formula; symmetry; theory; result
Bi₂CdRhO₆; R3; r2SCAN; "size of the spin moment per rhodium atom with spin-orbit interaction included 0.34 μB; net spin magnetic moment including spin–orbit interaction 0.96 μB per formula unit"
HfTiMo; Amm2; r2SCAN; size of the spin moment per titanium atom with spin-orbit interaction included 0.35 μB
BaCeAgTe2Se; Cmcm; r2SCAN+rVV10; size of the spin moment per cerium atom with spin-orbit interaction included 1.02 μB
Li₃Mn₂NpSe₆; C2/m; r2SCAN; "size of the spin moment per manganese atom with spin-orbit interaction included 4.23 μB; size of the spin moment per neptunium atom with spin-orbit interaction included 2.97 μB; net spin magnetic moment including spin–orbit interaction 11.88 μB per formula unit"
Mn₄Pd₅Pt; C2/m; r2SCAN; size of the spin moment per manganese atom with spin-orbit interaction included 4.12 μB
K₃PuSb₂Se₆; C2/m; r2SCAN+rVV10; size of the spin moment per plutonium atom with spin-orbit interaction included 4.66 μB
RbK2PuI8; P-1; r2SCAN+U; "size of the spin moment per plutonium atom with spin-orbit interaction included 4.27 μB; net spin magnetic moment including spin–orbit interaction 0.18 μB per formula unit"
La₂VPt₃Ge₄; P4̄m2; r2SCAN; size of the spin moment per vanadium atom with spin-orbit interaction included 2.11 μB
WNiRhPt₃; Cmcm; r2SCAN; "size of the spin moment per nickel atom with spin-orbit interaction included 0.85 μB; size of the spin moment per rhodium atom with spin-orbit interaction included 0.19 μB"
Li₂PuPd₂P₂; R3̄m; r2SCAN; "size of the spin moment per plutonium atom with spin-orbit interaction included 4.52 μB; net spin magnetic moment including spin–orbit interaction 4.61 μB per formula unit"
FrRb₂HgF₆; P2₁/c; r2SCAN; size of the spin moment per mercury atom with spin-orbit interaction included 0.33 μB
CsOsF₆; R3̄m; r2SCAN; size of the spin moment per osmium atom with spin-orbit interaction included 1.37 μB
MgMnPdAu; F-43m; r2SCAN; size of the spin moment per manganese atom with spin-orbit interaction included 4.22 μB
FePdPt₂O₆; Cmmm; r2SCAN+U; size of the spin moment per iron atom with spin-orbit interaction included 3.54 μB
CaCeBi; I4/mmm; r2SCAN+rVV10; "size of the spin moment per cerium atom with spin-orbit interaction included 1.35 μB; net spin magnetic moment including spin–orbit interaction 1.73 μB per formula unit"
Na₃PaTi₂Te₆; C2/m; r2SCAN+rVV10; "size of the spin moment per protactinium atom with spin-orbit interaction included 0.76 μB; size of the spin moment per titanium atom with spin-orbit interaction included 1.30 μB; net spin magnetic moment including spin–orbit interaction 3.95 μB per formula unit"
CuFeIrO₆; C2/c; r2SCAN+U; "size of the spin moment per copper atom with spin-orbit interaction included 0.68 μB; size of the spin moment per iron atom with spin-orbit interaction included 3.43 μB; size of the spin moment per iridium atom with spin-orbit interaction included 0.82 μB; size of the spin moment per oxygen atom with spin-orbit interaction included 0.19 μB"
Ba₃CrU₂O₉; Cm; r2SCAN+U; "size of the spin moment per chromium atom with spin-orbit interaction included 2.44 μB; net spin magnetic moment including spin–orbit interaction 0.17 μB per formula unit"
Ti5Nb2Pt; I4/mmm; r2SCAN; size of the spin moment per niobium atom with spin-orbit interaction included 0.35 μB
Gd₂PuO₆; Immm; r2SCAN; "size of the spin moment per gadolinium atom with spin-orbit interaction included 6.82 μB; size of the spin moment per plutonium atom with spin-orbit interaction included 2.04 μB; net spin magnetic moment including spin–orbit interaction 15.85 μB per formula unit"
CsMnICl₂; R3̄m; r2SCAN+U+rVV10; size of the spin moment per manganese atom with spin-orbit interaction included 4.44 μB
CdIr₂O₆; P3̄1m; r2SCAN; size of the spin moment per iridium atom with spin-orbit interaction included 0.60 μB
Cr₄Rh₄Pt₅; I4/m; r2SCAN; size of the spin moment per chromium atom with spin-orbit interaction included 2.87 μB
Ni₈Pt₂Cu; C2/m; r2SCAN; "size of the spin moment per nickel atom with spin-orbit interaction included 0.80 μB; size of the spin moment per platinum atom with spin-orbit interaction included 0.31 μB; net spin magnetic moment including spin–orbit interaction 6.46 μB per formula unit"
Cs₂LaPuO₆; Fm3̄m; r2SCAN+U; size of the spin moment per plutonium atom with spin-orbit interaction included 1.19 μB
Ta2VO6; P42/mnm; r2SCAN+U; size of the spin moment per vanadium atom with spin-orbit interaction included 2.15 μB
HgPu₂F₇; Cmmm; r2SCAN; size of the spin moment per plutonium atom with spin-orbit interaction included 3.81 μB
Sc2ZnSn; P4/mmm; r2SCAN; size of the spin moment per scandium atom with spin-orbit interaction included 0.36 μB
K₂ScUTe₄; P2/m; r2SCAN+rVV10; size of the spin moment per uranium atom with spin-orbit interaction included 2.57 μB
Yb₅Ge₃; P6₃/mcm; r2SCAN; "size of the spin moment per ytterbium atom with spin-orbit interaction included 0.21 μB; net spin magnetic moment including spin–orbit interaction 1.11 μB per formula unit"
CuIr₂O₆; P4₂/mnm; r2SCAN+U; size of the spin moment per copper atom with spin-orbit interaction included 0.74 μB
K₃U₂TiS₆; C2/m; r2SCAN; "size of the spin moment per uranium atom with spin-orbit interaction included 2.20 μB; size of the spin moment per titanium atom with spin-orbit interaction included 1.29 μB; net spin magnetic moment including spin–orbit interaction 6.77 μB per formula unit"